Relaxed structures from a DFT study of these cases:
- bis(ethylcyclopentadienyl)ruthenium adsorbed on hydroxylated monoclinic HfO2(-111), with 2.3 terminal OH and 2.3 bridging OH per nm²
- the reaction O-H* + Ru(EtCp)2 → O-Ru(EtCp)* + EtCpH (Ru(EtCp)2 = bis(ethylcyclopentadienyl)ruthenium) on hydroxylated monoclinic HfO2(-111), with 2.3 terminal OH and 2.3 bridging OH per nm²
- the reaction Ru(EtCp)2 → Ru(EtCp)* + EtCp* (Ru(EtCp)2 = bis(ethylcyclopentadienyl)ruthenium) on hydroxylated monoclinic HfO2(-111), with 2.3 terminal OH and 2.3 bridging OH per nm²

They can include metastable forms and reference structures, such as a clean host or a free molecule. Learned potentials proposed many of the starting structures, and made any amorphous part.

A slab (C7H20Hf36O78Ru), relaxed in r2SCAN+rVV10 with the first 45 atoms held:
142
Lattice="11.8704 0 0 -4.9449 11.0328 0 0 0 32.5" pbc="T T F"
H 5.751 0.775 6.004
H 0.148 4.439 6
H 6.411 8.122 6.001
O 6.536 0.742 6.556
O 0.933 4.409 6.553
O 7.196 8.091 6.554
H 7.313 2.317 6.789
H 1.708 5.995 6.787
H -3.897 9.674 6.787
O 7.827 3.063 7.194
O 2.221 6.74 7.193
O -3.384 10.418 7.194
O 10.59 0.437 7.717
O 4.985 4.115 7.717
O -0.62 7.793 7.717
O 4.18 0.523 7.891
O -1.425 4.201 7.891
O 4.84 7.878 7.891
O 1.743 1.992 8.309
Hf 9.5 2.307 8.263
O 8.008 5.67 8.308
Hf 3.895 5.984 8.263
O 2.403 9.348 8.307
Hf -1.71 9.662 8.263
Hf 6.26 0.164 8.485
O 8.253 0.694 8.528
Hf 3.756 2.563 8.468
Hf 0.655 3.841 8.484
O 2.648 4.372 8.528
Hf -1.849 6.241 8.467
Hf 6.92 7.519 8.484
O -2.957 8.05 8.527
Hf 4.416 9.918 8.467
Hf 0.508 0.409 8.787
Hf 6.774 4.087 8.787
Hf 1.168 7.764 8.787
O 5.817 2.116 9.188
O 0.213 5.793 9.187
O 6.478 9.47 9.187
O -0.556 2.245 9.378
O 5.71 5.923 9.378
O 0.104 9.6 9.378
O 8.502 3.201 9.728
O 2.897 6.879 9.728
O -2.708 10.556 9.728
O 3.7 2.767 10.435
O -1.905 6.45 10.435
O 4.358 10.12 10.436
O 6.615 0.147 10.787
O 1.007 3.829 10.785
O 7.273 7.504 10.792
O 0.205 0.299 10.939
O 6.471 3.975 10.94
O 0.866 7.655 10.94
Hf 5.492 1.976 11.297
Hf -0.116 5.656 11.297
Hf 6.149 9.334 11.303
Hf -0.268 2.277 11.541
Hf 5.998 5.953 11.548
Hf 0.394 9.633 11.549
O 4.226 0.413 11.614
O -1.384 4.093 11.612
O 4.886 7.766 11.624
O 9.625 1.682 11.678
Hf 8.51 3.492 11.75
O 4.019 5.359 11.673
O -1.581 9.037 11.682
Hf 2.906 7.172 11.752
Hf -2.696 10.851 11.751
Hf 8.363 0.117 11.992
Hf 2.756 3.798 11.983
Hf -2.849 7.475 11.99
O 1.772 1.797 12.348
O 8.038 5.47 12.354
O 2.431 9.148 12.36
O 7.235 1.946 12.509
O 1.63 5.63 12.506
O -3.966 9.309 12.504
O 4.551 3.004 12.85
O 5.202 10.364 12.847
O -1.058 6.681 12.854
O -0.27 2.56 13.566
O 5.977 6.183 13.58
O 0.39 9.903 13.58
O 8.798 3.52 13.919
O 3.198 7.199 13.922
O -2.397 10.894 13.921
O 2.425 3.661 14.08
O -3.193 7.331 14.09
O 3.09 11.01 14.097
Hf 1.476 1.688 14.495
Hf 7.735 5.35 14.505
Hf 2.129 9.034 14.515
O 6.244 8.729 14.675
O 5.595 1.39 14.757
Hf 7.59 1.922 14.812
Hf 4.495 3.211 14.813
O -0.008 5.073 14.753
Hf 1.984 5.604 14.804
Hf -1.119 6.893 14.818
Hf -3.62 9.284 14.798
Hf 5.159 10.552 14.822
O 0.234 0.11 14.921
Hf -1.262 3.476 15.02
O 6.509 3.765 15.014
Hf 5.004 7.147 15.032
O 0.903 7.449 15.009
Hf -0.603 10.818 15.044
O 9.67 1.574 15.408
O 4.053 5.242 15.413
O -1.543 8.917 15.362
O 3.258 1.671 15.584
O -2.347 5.335 15.57
O 3.919 9.005 15.584
O 0.409 2.712 16.1
O 6.676 6.372 16.1
O 1.079 10.062 16.108
H 0.928 3.47 16.487
H 7.191 7.089 16.531
H 1.592 10.812 16.508
O 7.316 1.334 16.745
O 1.701 4.987 16.733
O -3.915 8.752 16.721
H 8.101 1.319 17.298
H 2.505 4.937 17.258
H 10.855 1.237 17.423
Ru 7.066 9.748 18.022
H 4.234 10.213 18.049
H 1.695 1.615 18.12
C 10.965 0.543 18.242
C 5.145 10.488 18.565
C 1.354 1.471 19.149
C 0.205 0.519 19.151
H 0.186 3.3 19.158
H 2.185 1.028 19.706
C 0.971 2.825 19.749
C 5.713 9.79 19.675
H 1.829 3.498 19.762
C 6.921 10.452 20.039
H 5.317 8.894 20.129
H 0.606 2.717 20.773
H -4.258 10.129 20.803

A slab (C7H20Hf36O78Ru), relaxed in r2SCAN+rVV10 with the first 45 atoms held:
142
Lattice="11.8704 0 0 -4.9449 11.0328 0 0 0 32.5" pbc="T T F"
H 5.751 0.775 6.004
H 0.148 4.439 6
H 6.411 8.122 6.001
O 6.536 0.742 6.556
O 0.933 4.409 6.553
O 7.196 8.091 6.554
H 7.313 2.317 6.789
H 1.708 5.995 6.787
H -3.897 9.674 6.787
O 7.827 3.063 7.194
O 2.221 6.74 7.193
O -3.384 10.418 7.194
O 10.59 0.437 7.717
O 4.985 4.115 7.717
O -0.62 7.793 7.717
O 4.18 0.523 7.891
O -1.425 4.201 7.891
O 4.84 7.878 7.891
O 1.743 1.992 8.309
Hf 9.5 2.307 8.263
O 8.008 5.67 8.308
Hf 3.895 5.984 8.263
O 2.403 9.348 8.307
Hf -1.71 9.662 8.263
Hf 6.26 0.164 8.485
O 8.253 0.694 8.528
Hf 3.756 2.563 8.468
Hf 0.655 3.841 8.484
O 2.648 4.372 8.528
Hf -1.849 6.241 8.467
Hf 6.92 7.519 8.484
O -2.957 8.05 8.527
Hf 4.416 9.918 8.467
Hf 0.508 0.409 8.787
Hf 6.774 4.087 8.787
Hf 1.168 7.764 8.787
O 5.817 2.116 9.188
O 0.213 5.793 9.187
O 6.478 9.47 9.187
O -0.556 2.245 9.378
O 5.71 5.923 9.378
O 0.104 9.6 9.378
O 8.502 3.201 9.728
O 2.897 6.879 9.728
O -2.708 10.556 9.728
O 3.697 2.759 10.436
O -1.907 6.439 10.433
O 4.355 10.122 10.441
O 6.618 0.149 10.792
O 1.006 3.821 10.787
O 7.267 7.499 10.788
O 0.207 0.304 10.934
O 6.47 3.972 10.939
O 0.867 7.654 10.939
Hf 5.494 1.974 11.299
Hf -0.114 5.652 11.297
Hf 6.141 9.341 11.317
Hf -0.268 2.27 11.547
Hf 5.998 5.952 11.545
Hf 0.398 9.634 11.544
O 4.226 0.414 11.628
O -1.376 4.089 11.64
O 4.886 7.767 11.636
O 9.621 1.686 11.664
Hf 8.51 3.493 11.747
O 4.017 5.355 11.665
Hf 2.907 7.168 11.75
O -1.579 9.039 11.679
Hf -2.699 10.852 11.746
Hf 8.377 0.115 12.008
Hf 2.756 3.79 11.982
Hf -2.851 7.475 11.977
O 8.037 5.472 12.346
O 1.771 1.794 12.363
O 2.433 9.145 12.362
O 7.24 1.946 12.513
O 1.633 5.621 12.503
O -3.963 9.31 12.474
O 4.55 3.014 12.847
O -1.057 6.685 12.84
O 5.226 10.4 12.872
O -0.29 2.473 13.588
O 5.976 6.166 13.58
O 0.389 9.9 13.572
O 8.784 3.534 13.91
O 3.192 7.191 13.913
O -2.449 10.898 13.942
O 2.414 3.64 14.088
O -3.197 7.308 14.082
O 3.073 11 14.117
Hf 1.474 1.69 14.531
Hf 7.735 5.352 14.5
Hf 2.113 9.021 14.507
O 6.223 8.733 14.642
O 5.579 1.383 14.717
O -0.007 5.05 14.71
Hf 7.574 1.935 14.801
Hf 4.492 3.211 14.812
Hf 1.986 5.597 14.796
Hf -1.111 6.873 14.803
Hf -3.593 9.251 14.796
Hf 5.104 10.553 14.891
Hf -1.272 3.466 15.014
O 6.499 3.775 15.018
Hf 5.007 7.158 15.015
O 0.904 7.431 15.011
Hf -0.609 10.817 15.029
O 0.244 0.075 15.185
O -1.509 8.889 15.301
O 9.624 1.598 15.394
O 4.045 5.237 15.406
O 3.26 1.671 15.591
O -2.342 5.324 15.573
O 3.889 8.979 15.585
O 0.403 2.735 16.105
O 6.692 6.424 16.105
O 1.057 10.067 16.106
H 0.918 3.505 16.481
H 7.207 7.139 16.535
H 1.556 10.823 16.506
O 7.23 1.401 16.74
O 1.682 4.997 16.728
O -3.85 8.97 16.706
H 2.48 4.946 17.261
Ru 6.814 10.402 17.276
H 7.949 1.485 17.371
H 3.92 10.708 17.533
H 10.41 1.89 17.876
C 4.861 10.774 18.061
C 10.585 0.911 18.292
H 1.108 2.213 18.709
C 5.49 9.666 18.742
H 5.123 8.65 18.769
C -0.133 0.535 19.042
C 6.672 10.156 19.359
H 1.903 0.877 19.533
C 0.969 1.444 19.473
H 7.395 9.569 19.907
C 0.665 2.091 20.827
H -0.249 2.685 20.775
H 1.481 2.747 21.132
H 0.529 1.334 21.601

A slab (C14H30Hf36O78Ru), relaxed in r2SCAN+rVV10 with the first 45 atoms held:
159
Lattice="11.8704 0 0 -4.9449 11.0328 0 0 0 32.5" pbc="T T F"
H 5.751 0.775 6.004
H 0.148 4.439 6
H 6.411 8.122 6.001
O 6.536 0.742 6.556
O 0.933 4.409 6.553
O 7.196 8.091 6.554
H 7.313 2.317 6.789
H 1.708 5.995 6.787
H -3.897 9.674 6.787
O 7.827 3.063 7.194
O 2.221 6.74 7.193
O -3.384 10.418 7.194
O 10.59 0.437 7.717
O 4.985 4.115 7.717
O -0.62 7.793 7.717
O 4.18 0.523 7.891
O -1.425 4.201 7.891
O 4.84 7.878 7.891
O 1.743 1.992 8.309
Hf 9.5 2.307 8.263
O 8.008 5.67 8.308
Hf 3.895 5.984 8.263
O 2.403 9.348 8.307
Hf -1.71 9.662 8.263
Hf 6.26 0.164 8.485
O 8.253 0.694 8.528
Hf 3.756 2.563 8.468
Hf 0.655 3.841 8.484
O 2.648 4.372 8.528
Hf -1.849 6.241 8.467
Hf 6.92 7.519 8.484
O -2.957 8.05 8.527
Hf 4.416 9.918 8.467
Hf 0.508 0.409 8.787
Hf 6.774 4.087 8.787
Hf 1.168 7.764 8.787
O 5.817 2.116 9.188
O 0.213 5.793 9.187
O 6.478 9.47 9.187
O -0.556 2.245 9.378
O 5.71 5.923 9.378
O 0.104 9.6 9.378
O 8.502 3.201 9.728
O 2.897 6.879 9.728
O -2.708 10.556 9.728
O 3.698 2.77 10.429
O -1.907 6.432 10.433
O 4.366 10.124 10.441
O 6.617 0.147 10.792
O 1.005 3.825 10.784
O 7.273 7.52 10.797
O 0.205 0.287 10.941
O 6.467 3.986 10.946
O 0.861 7.653 10.938
Hf 5.494 1.984 11.292
Hf -0.107 5.651 11.296
Hf 6.144 9.335 11.303
Hf -0.268 2.27 11.543
Hf 0.39 9.632 11.535
O 4.217 0.414 11.595
O -1.372 4.086 11.639
Hf 5.992 5.972 11.604
O 4.88 7.771 11.6
O 9.626 1.672 11.673
Hf 8.506 3.501 11.747
O 4.029 5.361 11.702
O -1.602 9.039 11.679
Hf -2.697 10.858 11.741
Hf 2.916 7.172 11.761
Hf 8.368 0.116 11.991
Hf 2.756 3.793 11.977
Hf -2.848 7.457 11.972
O 1.766 1.791 12.34
O 8.033 5.48 12.343
O 2.429 9.147 12.348
O 7.236 1.961 12.49
O 1.642 5.629 12.499
O -3.992 9.3 12.562
O 4.536 2.995 12.834
O -1.057 6.686 12.833
O 5.239 10.32 12.899
O -0.304 2.445 13.579
O 6.017 6.316 13.634
O 0.377 9.907 13.554
O 8.79 3.534 13.9
O -2.413 10.898 13.905
O 3.206 7.219 13.951
O 8.007 0.018 14.062
O 2.386 3.622 14.058
O -3.169 7.329 14.081
Hf 1.474 1.699 14.518
Hf 7.708 5.368 14.502
Hf 2.107 9.028 14.483
O 5.589 1.389 14.706
O -0.013 5.049 14.657
Hf -3.541 9.264 14.726
Hf 7.568 1.95 14.78
Hf 4.473 3.216 14.798
Hf 2.001 5.595 14.785
Hf -1.096 6.861 14.799
Hf 5.097 10.639 14.872
Hf -1.266 3.486 14.997
O 6.489 3.771 14.973
O 0.894 7.432 14.977
Hf -0.589 10.85 15.016
O 0.309 0.057 15.146
Hf 4.929 7.168 15.248
O 6.296 8.846 15.219
O 4.062 5.192 15.255
O -1.52 8.934 15.341
O 9.62 1.613 15.403
O 3.878 9.103 15.478
O 3.257 1.658 15.585
O -2.333 5.332 15.561
O 0.381 2.712 16.082
O 6.752 6.316 16.116
O 1.053 10.079 16.095
H 0.93 3.485 16.454
H 1.573 10.839 16.479
O 1.694 4.829 16.624
H 7.273 6.965 16.618
O 7.258 1.34 16.714
O -3.614 8.681 16.773
Ru 6.754 10.108 17.141
H -2.768 8.753 17.227
H 8.009 1.348 17.311
H 2.361 4.96 17.319
H -0.128 6.356 17.435
H 5.112 7.916 17.481
H 2.501 8.567 17.49
H 10.312 1.555 17.566
C 4.291 7.19 17.558
H 0.115 8.099 17.683
C 2.953 7.66 17.864
C 10.686 0.699 18.099
H 4.029 10.273 18.062
C -0.114 7.157 18.185
C 4.483 5.999 18.338
C 5.045 10.511 18.346
H 5.387 5.406 18.352
H 0.929 1.301 18.546
C 0.144 0.562 18.622
H -1.11 7.225 18.635
C 2.35 6.764 18.723
C 3.303 5.73 19.01
C 5.931 9.621 19.052
C 0.942 6.819 19.244
C 7.179 10.301 19.22
H 5.688 8.63 19.408
H -2.578 10.135 19.361
H 3.114 4.873 19.647
H 0.694 5.859 19.706
H -3.457 8.649 19.723
C -3.468 9.734 19.858
H 0.875 7.564 20.047
C -3.415 10.072 21.351
H 1.541 0.119 21.504
H -2.519 9.652 21.808
H -4.285 9.667 21.869

A slab (C7H20Hf36O78Ru), relaxed in r2SCAN+rVV10 with the first 45 atoms held:
142
Lattice="11.8704 0 0 -4.9449 11.0328 0 0 0 32.5" pbc="T T F"
H 5.751 0.775 6.004
H 0.148 4.439 6
H 6.411 8.122 6.001
O 6.536 0.742 6.556
O 0.933 4.409 6.553
O 7.196 8.091 6.554
H 7.313 2.317 6.789
H 1.708 5.995 6.787
H -3.897 9.674 6.787
O 7.827 3.063 7.194
O 2.221 6.74 7.193
O -3.384 10.418 7.194
O 10.59 0.437 7.717
O 4.985 4.115 7.717
O -0.62 7.793 7.717
O 4.18 0.523 7.891
O -1.425 4.201 7.891
O 4.84 7.878 7.891
O 1.743 1.992 8.309
Hf 9.5 2.307 8.263
O 8.008 5.67 8.308
Hf 3.895 5.984 8.263
O 2.403 9.348 8.307
Hf -1.71 9.662 8.263
Hf 6.26 0.164 8.485
O 8.253 0.694 8.528
Hf 3.756 2.563 8.468
Hf 0.655 3.841 8.484
O 2.648 4.372 8.528
Hf -1.849 6.241 8.467
Hf 6.92 7.519 8.484
O -2.957 8.05 8.527
Hf 4.416 9.918 8.467
Hf 0.508 0.409 8.787
Hf 6.774 4.087 8.787
Hf 1.168 7.764 8.787
O 5.817 2.115 9.188
O 0.213 5.793 9.187
O 6.478 9.47 9.187
O -0.555 2.245 9.378
O 5.71 5.923 9.378
O 0.105 9.6 9.378
O 8.502 3.201 9.729
O 2.897 6.879 9.728
O -2.708 10.556 9.728
O 3.7 2.767 10.435
O -1.905 6.45 10.435
O 4.358 10.12 10.436
O 6.615 0.147 10.787
O 1.007 3.829 10.786
O 7.273 7.504 10.792
O 0.205 0.299 10.939
O 6.471 3.975 10.94
O 0.866 7.655 10.939
Hf 5.492 1.976 11.297
Hf -0.116 5.657 11.297
Hf 6.15 9.334 11.302
Hf -0.268 2.278 11.541
Hf 5.998 5.954 11.548
Hf 0.394 9.633 11.549
O 4.226 0.413 11.614
O -1.384 4.093 11.613
O 4.886 7.767 11.623
O 9.625 1.682 11.678
Hf 8.51 3.492 11.75
O 4.019 5.359 11.673
O -1.581 9.037 11.682
Hf 2.906 7.173 11.752
Hf -2.697 10.85 11.751
Hf 8.362 0.117 11.992
Hf 2.756 3.798 11.983
Hf -2.849 7.475 11.991
O 1.773 1.796 12.348
O 8.038 5.47 12.355
O 2.431 9.148 12.36
O 7.235 1.946 12.509
O 1.63 5.63 12.507
O -3.966 9.309 12.505
O 4.55 3.004 12.85
O 5.203 10.364 12.847
O -1.058 6.681 12.854
O -0.27 2.558 13.566
O 5.977 6.184 13.58
O 0.39 9.903 13.58
O 8.798 3.52 13.919
O 3.198 7.199 13.923
O -2.398 10.894 13.921
O 2.425 3.66 14.08
O -3.193 7.33 14.09
O 3.09 11.01 14.096
Hf 1.476 1.687 14.495
Hf 7.735 5.35 14.505
Hf 2.128 9.034 14.516
O 6.244 8.73 14.678
O 5.595 1.39 14.758
Hf 7.59 1.922 14.812
Hf 4.495 3.211 14.813
O -0.008 5.072 14.752
Hf 1.984 5.604 14.804
Hf -1.119 6.893 14.819
Hf -3.621 9.284 14.802
Hf 5.159 10.551 14.82
O 0.235 0.109 14.928
Hf -1.262 3.476 15.021
O 6.509 3.765 15.013
Hf 5.004 7.147 15.033
O 0.903 7.449 15.009
Hf -0.603 10.818 15.044
O 9.67 1.574 15.407
O 4.053 5.242 15.413
O -1.543 8.917 15.363
O 3.258 1.671 15.584
O -2.347 5.335 15.571
O 3.919 9.006 15.584
O 0.41 2.712 16.1
O 6.676 6.371 16.1
O 1.079 10.062 16.108
H 0.928 3.471 16.487
H 7.191 7.09 16.528
H 1.593 10.812 16.508
O 7.317 1.333 16.745
O 1.701 4.988 16.733
O -3.913 8.739 16.722
H 8.105 1.317 17.296
H 2.503 4.938 17.259
H 10.911 1.204 17.393
Ru 7.089 9.72 18.05
H 4.264 10.204 18.047
H 1.727 1.596 18.105
C 11.007 0.522 18.225
C 5.173 10.483 18.564
C 0.239 0.507 19.145
C 1.396 1.449 19.137
H 0.237 3.284 19.171
H 2.228 0.998 19.684
C 1.027 2.803 19.749
C 5.723 9.806 19.696
H 1.89 3.471 19.754
C 6.934 10.464 20.057
H 5.314 8.926 20.168
H 0.677 2.69 20.777
H -4.259 10.154 20.838

A slab (C7H20Hf36O78Ru), relaxed in r2SCAN+rVV10 with the first 45 atoms held:
142
Lattice="11.8704 0 0 -4.9449 11.0328 0 0 0 32.5" pbc="T T F"
H 5.751 0.775 6.004
H 0.148 4.439 6
H 6.411 8.122 6.001
O 6.536 0.742 6.556
O 0.933 4.409 6.553
O 7.196 8.091 6.554
H 7.313 2.317 6.789
H 1.708 5.995 6.787
H -3.897 9.674 6.787
O 7.827 3.063 7.194
O 2.221 6.74 7.193
O -3.384 10.418 7.194
O 10.59 0.437 7.717
O 4.985 4.115 7.717
O -0.62 7.793 7.717
O 4.18 0.523 7.891
O -1.425 4.201 7.891
O 4.84 7.878 7.891
O 1.743 1.992 8.309
Hf 9.5 2.307 8.263
O 8.008 5.67 8.308
Hf 3.895 5.984 8.263
O 2.403 9.348 8.307
Hf -1.71 9.662 8.263
Hf 6.26 0.164 8.485
O 8.253 0.694 8.528
Hf 3.756 2.563 8.468
Hf 0.655 3.841 8.484
O 2.648 4.372 8.528
Hf -1.849 6.241 8.467
Hf 6.92 7.519 8.484
O -2.957 8.05 8.527
Hf 4.416 9.918 8.467
Hf 0.508 0.409 8.787
Hf 6.774 4.087 8.787
Hf 1.168 7.764 8.787
O 5.817 2.116 9.188
O 0.213 5.793 9.187
O 6.478 9.47 9.187
O -0.556 2.245 9.378
O 5.71 5.923 9.378
O 0.104 9.6 9.378
O 8.502 3.201 9.728
O 2.897 6.879 9.728
O -2.708 10.556 9.728
O 3.697 2.759 10.436
O -1.907 6.439 10.433
O 4.355 10.122 10.441
O 6.618 0.149 10.792
O 1.006 3.821 10.787
O 7.267 7.499 10.788
O 0.207 0.304 10.934
O 6.47 3.972 10.939
O 0.867 7.653 10.94
Hf 5.494 1.974 11.299
Hf -0.114 5.652 11.297
Hf 6.141 9.341 11.316
Hf -0.268 2.27 11.547
Hf 5.998 5.952 11.545
Hf 0.398 9.634 11.544
O 4.226 0.414 11.628
O -1.375 4.088 11.64
O 4.886 7.767 11.636
O 9.621 1.686 11.664
Hf 8.51 3.493 11.747
O 4.017 5.355 11.664
Hf 2.907 7.168 11.75
O -1.579 9.039 11.679
Hf -2.699 10.852 11.746
Hf 8.377 0.115 12.008
Hf 2.756 3.79 11.982
Hf -2.851 7.475 11.977
O 8.037 5.472 12.347
O 1.771 1.794 12.363
O 2.433 9.145 12.362
O 7.24 1.946 12.513
O 1.633 5.621 12.504
O -3.963 9.31 12.474
O 4.55 3.014 12.847
O -1.057 6.685 12.84
O 5.226 10.4 12.872
O -0.29 2.473 13.589
O 5.976 6.166 13.58
O 0.389 9.9 13.572
O 8.784 3.534 13.911
O 3.192 7.191 13.913
O -2.448 10.898 13.941
O 2.414 3.64 14.088
O -3.197 7.308 14.082
O 3.073 11 14.117
Hf 1.473 1.69 14.531
Hf 7.735 5.352 14.501
Hf 2.113 9.021 14.507
O 6.223 8.732 14.642
O 5.579 1.383 14.717
O -0.007 5.05 14.71
Hf 7.573 1.935 14.802
Hf 4.492 3.211 14.812
Hf 1.986 5.597 14.796
Hf -1.111 6.873 14.803
Hf -3.594 9.251 14.795
Hf 5.104 10.553 14.891
Hf -1.272 3.466 15.014
O 6.499 3.775 15.019
Hf 5.007 7.157 15.015
O 0.904 7.431 15.012
Hf -0.609 10.816 15.029
O 0.244 0.075 15.184
O -1.509 8.889 15.302
O 9.624 1.598 15.394
O 4.045 5.237 15.406
O 3.26 1.671 15.591
O -2.342 5.324 15.573
O 3.889 8.979 15.585
O 0.403 2.736 16.105
O 6.692 6.425 16.105
O 1.057 10.067 16.106
H 0.918 3.505 16.481
H 7.207 7.141 16.534
H 1.556 10.823 16.506
O 7.23 1.401 16.74
O 1.682 4.997 16.728
O -3.851 8.967 16.705
H 2.479 4.946 17.261
Ru 6.817 10.402 17.276
H 7.949 1.484 17.37
H 3.922 10.706 17.533
H 10.41 1.89 17.873
C 4.864 10.774 18.06
C 10.587 0.912 18.289
H 1.123 2.203 18.694
C 5.493 9.668 18.743
H 5.125 8.652 18.774
C -0.131 0.538 19.04
C 6.674 10.159 19.359
C 0.968 1.449 19.471
H 1.898 0.88 19.556
H 7.396 9.574 19.91
H -0.261 2.724 20.729
C 0.648 2.126 20.807
H 1.463 2.784 21.111
H 0.496 1.386 21.595

A slab (C14H30Hf36O78Ru), relaxed in r2SCAN+rVV10 with the first 45 atoms held:
159
Lattice="11.8704 0 0 -4.9449 11.0328 0 0 0 32.5" pbc="T T F"
H 5.751 0.775 6.004
H 0.148 4.439 6
H 6.411 8.122 6.001
O 6.536 0.742 6.556
O 0.933 4.409 6.553
O 7.196 8.091 6.554
H 7.313 2.317 6.789
H 1.708 5.995 6.787
H -3.897 9.674 6.787
O 7.827 3.063 7.194
O 2.221 6.74 7.193
O -3.384 10.418 7.194
O 10.59 0.437 7.717
O 4.985 4.115 7.717
O -0.62 7.793 7.717
O 4.18 0.523 7.891
O -1.425 4.201 7.891
O 4.84 7.878 7.891
O 1.743 1.992 8.309
Hf 9.5 2.307 8.263
O 8.008 5.67 8.308
Hf 3.895 5.984 8.263
O 2.403 9.348 8.307
Hf -1.71 9.662 8.263
Hf 6.26 0.164 8.485
O 8.253 0.694 8.528
Hf 3.756 2.563 8.468
Hf 0.655 3.841 8.484
O 2.648 4.372 8.528
Hf -1.849 6.241 8.467
Hf 6.92 7.519 8.484
O -2.957 8.05 8.527
Hf 4.416 9.918 8.467
Hf 0.508 0.409 8.787
Hf 6.774 4.087 8.787
Hf 1.168 7.764 8.787
O 5.817 2.116 9.188
O 0.213 5.793 9.187
O 6.478 9.47 9.187
O -0.556 2.245 9.378
O 5.71 5.923 9.378
O 0.104 9.6 9.378
O 8.502 3.201 9.728
O 2.897 6.879 9.728
O -2.708 10.556 9.728
O 3.7 2.773 10.443
O -1.904 6.442 10.433
O 4.358 10.121 10.433
O 6.61 0.154 10.788
O 1.014 3.825 10.794
O 7.273 7.502 10.783
O 0.205 0.301 10.938
O 6.47 3.975 10.941
O 0.865 7.653 10.938
Hf 5.483 1.985 11.311
Hf -0.109 5.652 11.297
Hf 6.15 9.331 11.294
Hf -0.266 2.279 11.548
Hf 5.997 5.953 11.544
Hf 0.392 9.633 11.542
O 4.222 0.414 11.62
O -1.38 4.091 11.612
O 4.884 7.769 11.616
O 9.624 1.682 11.675
Hf 8.514 3.494 11.75
O 4.022 5.358 11.682
O -1.585 9.037 11.673
Hf 2.905 7.172 11.751
Hf -2.701 10.85 11.751
Hf 8.359 0.118 11.981
Hf 2.765 3.792 12.009
Hf -2.848 7.474 11.979
O 8.039 5.471 12.35
O 2.427 9.152 12.349
O 1.768 1.793 12.362
O 7.235 1.951 12.513
O 1.635 5.626 12.511
O -3.977 9.303 12.499
O -1.053 6.686 12.843
O 5.21 10.365 12.844
O 4.55 2.999 12.885
O -0.287 2.537 13.578
O 5.995 6.219 13.571
O 0.382 9.893 13.573
O 8.807 3.527 13.918
O 3.192 7.219 13.918
O -2.416 10.862 13.911
O 2.42 3.652 14.109
O -3.178 7.338 14.076
O 3.083 11.011 14.078
Hf 1.462 1.676 14.512
Hf 7.739 5.359 14.499
Hf 2.128 9.039 14.509
O -0.015 5.07 14.738
O 6.253 8.752 14.732
O 5.597 1.392 14.78
Hf 7.591 1.926 14.79
Hf 1.984 5.608 14.81
Hf -1.111 6.889 14.805
Hf -3.623 9.281 14.792
Hf 5.151 10.568 14.807
Hf 4.483 3.209 14.879
O 0.238 0.092 15.011
Hf -1.26 3.47 15.044
O 6.518 3.775 15.018
Hf 5.001 7.152 15.022
O 0.899 7.452 15.004
Hf -0.606 10.815 15.032
O 9.663 1.569 15.402
O 4.058 5.269 15.37
O -1.553 8.922 15.412
O 3.243 1.622 15.557
O -2.345 5.349 15.572
O 3.922 9.024 15.578
O 0.415 2.714 16.105
O 6.702 6.415 16.081
O 1.069 10.056 16.101
H 0.933 3.471 16.495
H 7.22 7.181 16.46
H 1.601 10.8 16.493
O 7.344 1.275 16.715
O 1.695 5.015 16.725
O 7.961 8.68 16.726
H 8.156 1.256 17.229
H 5.467 2.216 17.313
H 2.458 4.913 17.305
H -3.11 8.626 17.256
H 6.057 4.845 17.472
C 4.864 2.972 17.805
H 8.149 3.602 17.974
C 5.238 4.351 17.966
H 9.789 4.227 18.251
H 3.701 6.942 18.322
C 3.697 2.737 18.607
H 6.235 6.961 18.559
H 3.168 1.801 18.698
C 8.987 3.619 18.677
H 9.366 2.599 18.786
C 4.293 4.977 18.84
C 3.35 3.968 19.241
C 4.212 6.437 19.158
C 5.559 7.107 19.402
H 5.44 8.182 19.549
H 7.479 1.398 19.814
Ru 5.352 3.362 19.878
H 2.508 4.129 19.898
H 8.278 5.246 19.898
C 8.545 4.192 20.02
H 3.559 6.577 20.024
H 6.035 6.684 20.287
C 7.014 2.105 20.485
C 7.388 3.479 20.651
H 9.393 4.169 20.716
C 5.894 1.83 21.329
H 5.386 0.882 21.418
C 6.483 4.043 21.609
C 5.563 3.032 22.024
H 6.506 5.062 21.966
H 4.764 3.154 22.739
